HSE06 predicts that Rb4O8I3Cl [Imm2] has a ΔE_mix vs. Cmcm RbO2Cl and Cmcm RbO2I of 7.923 meV atom⁻¹.